{"compound": "β-gallium oxide", "system": "Nb_Ga center, at the 4i position with 6 O nearest neighbours at 2.00 Å on average", "method": "DFT (r2SCAN)", "Bader charge on Nb for defect charge state q = +2 [e]": 2.92, "Bader charge on Nb for defect charge state q = +1 [e]": 2.53}
{"compound": "indium arsenide", "system": "Nb_In center", "method": "r2SCAN+rVV10", "Bader charge on Nb for defect charge state q = +2 [e]": 1.47, "Bader charge on Nb for defect charge state q = +1 [e]": 1.38, "Bader charge on Nb for defect charge state q = 0 [e]": 1.24}